Calculated properties

Calculations on Cu<sub>2</sub>AuSn<sub>2</sub> (space group #156) with PET-OMat-S (machine-learned potential) yield a C44 of 10.74 GPa and a Poisson's ratio (Voigt–Reuss–Hill average) of 0.454.

With PBEsol, we obtain for TaO (space group R-3m) (on the lattice of VO) a lowest q = 0 optical phonon frequency ν<sub>opt</sub> (minus sign if imaginary) of 449.5 cm-1.